With optB86b-vdW, we obtain for a bilayer of α-In2Se3-type Ga2Te3 (fourfold side down) in AbBcA AcCbA stacking (sites lettered from the bottom, anions in capitals) (remark: not checked against measurements; rough, as the gap is nearly or fully closed; a layer's own planes slip at some shifts, so it may keep its form only by symmetry; sensitive to the choice of valence shells) a relative stacking energy, referenced to AbBcA BaAcB of 110.64 meV per unit cell and an interlayer distance between facing atomic planes of 4.114 Å. Calculations on N diffusion along the (21-31) twin boundary in hcp Ru with r2SCAN (remark: this method missed its lab check) yield a segregation energy relative to the most stable site in bulk Ru (negative = favourable) of -1.70 eV. With HSE06-D3(BJ)//r²SCAN+rVV10 with a ωB97M-V cluster correction, we obtain for the etch step (*O)3Si(NH2) + HF(g) → (*O)2SiF(NH2) + *OH (HF breaking the Si-O back bond) on α-cristobalite SiO2(101) with 4.9 NH2 per nm² (1.63 nm² cell) (remark: r2SCAN+rVV10 missed its lab check on barriers; a higher saddle may lie on the way; the saddle covers only a later part of the step; the surface is metastable, as it has a lower form) an Ea (from the adsorbed state) of 1.45 eV and an E(TS) − E(separated reactants) of 0.80 eV. With r2SCAN, we obtain for Si on C's site next to interstitial O in 4H-SiC in P63mc (on the quasi-cubic site of C, net spin 1 μB at charge +3 and 0 μB at charge +2) (remark: one charge is never the lowest (negative U); one charge would lose its carrier to a band) a ΔQ (+3/+2) of 1.38 amu^½ Å and a largest atomic displacement between the +3 and +2 charge states of 0.19 Å. Calculations on a single Sb adatom at an A step (with a square microfacet) of Pd(111) with transition-state theory on RPBE with PBEsol's prefactor (remark: the same calculation in r2SCAN+rVV10 missed its lab check on barriers; the slab's magnetism may be an artefact) yield a rate constant k(25 °C) per path for descent of the step by hopping of 0.11 s⁻¹, a rate constant k(100 °C) per path for descent of the step by hopping of 53 s⁻¹, a rate constant k(250 °C) per path for descent of the step by hopping of 59000 s⁻¹ and a rate constant k(400 °C) per path for descent of the step by hopping of 2.9e+06 s⁻¹. With r²SCAN+rVV10, we obtain for the reaction Ge-Se + NH3 → Ge-NH2 + H-Se of one molecule with one Ge-Se bond in amorphous GeSe2 (at one 2.4 Å bond picked for a low transition state, with the attacked Ge bonded to 4 Se, and the leaving Se to 2 Ge at an angle of 79° to the bond, before the molecule comes) (remark: a learned potential made the glass) a Bader atomic charge Q of the attacked germanium centre of 0.99 e and a QTAIM charge of the leaving Se atom of -0.50 e. With PBEsol, we obtain for randomly placed Cu atoms on Co sites in CoSi2 in Fm-3m (2.9 per 100 lattice sites, or 9% of the Co sites) a closest Cu···Cu contact of 3.78 Å, a shortest Cu–Co distance of 3.74 Å, a shortest Cu–Si distance of 2.34 Å, a closest Co···Co contact of 3.74 Å, a shortest Co–Si distance of 2.25 Å and a closest Si···Si contact of 2.59 Å. With r2SCAN, we obtain for a periodically ordered alloy containing 1 Cd_W per 16 W lattice sites in W in Im-3m (neutral W15Cd cell of symmetry Pm-3m, in tension along [100], other stresses relaxed) a true stress at 15% elongation of 23.7 GPa, a true stress at 17.5% elongation of 24.1 GPa, a true stress at 18.8% elongation of 23.7 GPa and a true stress at 20% elongation of 21.3 GPa. With rev-vdW-DF2, we obtain for an ordered monolayer of the thiol C11H24S (R-SH → RS* + ½ H2, R = undecyl) on (111) face of bare iridium (5.24 molecules per nm², 1 per cell) (remark: this kind of calculation missed its lab check) a coating thickness t (highest atom of the surface before coating to highest atom of the monolayer, H ignored) of 16.0 Å. Calculations on the reaction Mo((CH3)3CN)2(N(CH3)2)2(g) + 2 SiH3CH3(g) → MoSi2(s) + 2 (CH3)3CNH2(g) + 2 CH3NCH2(g) + C2H4(g) + 3 H2(g) with r²SCAN+rVV10//rev-vdW-DF2 (remark: this method missed its lab check, putting depositions too far uphill) yield a ΔE_rxn (electronic) of 1.10 eV, a ΔG_rxn (200 °C, each gas at 1 bar) of -2.18 eV, a ΔG_rxn (300 °C, each gas at 1 bar) of -2.81 eV and a ΔG_rxn (400 °C, each gas at 1 bar) of -3.45 eV. With optB86b-vdW on r²SCAN geometries, we obtain for solute Mo atoms in RhSi in Pnma (rich limits set by the pure elements or spontaneous vacancies, ignoring other compounds) (remark: the same calculation in r2SCAN missed its lab check; this route is in doubt) an activation energy for Rh-vacancy-mediated diffusion at equilibrium under Rh-rich conditions, referenced to the most stable site of 5.15 eV and an activation energy for Rh-vacancy-mediated diffusion at equilibrium under Si-rich conditions, referenced to the most stable site of 3.57 eV. With HSE06 on r²SCAN geometries, we obtain for an O atom (bonded to 1 In and 2 Ga; 3.23 Å from the defect) at an O vacancy (charge 0; the missing O was bonded to 1 In and 2 Zn; nearest metals Zn at 1.6 Å, Zn at 1.6 Å, In at 2.1 Å, Zn at 2.8 Å and In at 3.0 Å) in amorphous In-Ga-Zn oxide (In:Ga:Zn = 1:1:2) (remark: such values missed their lab check; a learned potential made the glass) a ¹⁷O QCC (C_Q) of 5.92 MHz. Calculations on an O atom (bonded to 1 Ga and 2 Zn at 1.82 to 1.95 Å) in Ga-Zn-O in the amorphous phase (Ga:Zn at. ratio 1:2) (defect-free, quenched sample 3) with r2SCAN (remark: such values missed their lab check; a learned potential made the glass) yield a ¹⁷O QCC (C_Q) of 5.43 MHz and an EFG asymmetry parameter η of 0.42. With BEEF-vdW on rev-vdW-DF2 geometries, we obtain for an ordered monolayer of the amine C6H7N (R-NH2 → RNH2*, R = phenyl) on (110) face of bare molybdenum (remark: not checked against measurements; a small difference, which magnifies errors; at one density or more, a ring has leant over, and binds through its carbons) an incremental reaction energy per added molecule (3.58 → 4.09 nm⁻², negative if exothermic) of -1.5 eV. Calculations on NbCl5 adsorbed on I-precovered (5.2 nm⁻²) Si-terminated NbSi2(10-12) (1.53 nm² cell) with optB88-vdW//rev-vdW-DF2 (remark: the same calculation in rev-vdW-DF2 missed its lab check on clean surfaces) yield an adsorption energy ΔE_ads (exothermic negative) of -0.96 eV. With r2SCAN, we obtain for a Zn atom (neighbours O at 1.94, 1.96 and 2.02 Å; H at 1.69 Å; nearest metal Ga at 3.08 Å; 1.69 Å from the defect) at an O vacancy holding one H (charge 0; as H on metal; the missing O was bonded to 1 In, 1 Ga and 1 Zn; nearest metals Ga at 1.9 Å, Zn at 2.0 Å, In at 2.1 Å, In at 3.2 Å and In at 3.2 Å) in In-Ga-Zn oxide (amorphous, 2:3:1 metal atomic ratio) (remark: not checked against measurements; a learned potential made the glass; it may ionize in a larger cell; the isotropic part lacks core polarization; this form is never the stable one in HSE06) an isotropic HFCC of ⁶⁷Zn of 50.5 MHz, a ⁶⁷Zn hyperfine coupling Axx (smallest-magnitude principal value) of 48.2 MHz, an intermediate-magnitude ⁶⁷Zn A-tensor principal component of 48.8 MHz and a largest-magnitude principal value of the ⁶⁷Zn hyperfine tensor of 54.4 MHz.